DFT results

| formula | symmetry | system | method | result |
|---|---|---|---|---|
| Ru₃ZnSi₂ | P4/mmm, no. 123 | under an applied pressure of 3 GPa | DFT (LDA) | density of states N(E) averaged over approximately EF ± 0.2 eV 0.625 states/eV per atom |
| Pd2CuAl | Fm-3m | - | DFT (r2SCAN) | density of states N(E) averaged over approximately EF ± 0.2 eV 0.401 states/eV per atom; avg. Fermi velocity vF 7.674 10⁵ m/s |